We ran SevenNet-l3i5 (machine-learned potential) on Co4Fe2PdPt5 in Cm, monoclinic (remark: doubtful: the cell and its end members may not have kept one structure) and found that its ΔE_mix vs. P3m1 FeCo2Pd3 and P3m1 FeCo2Pt3 is -11.89 meV/atom.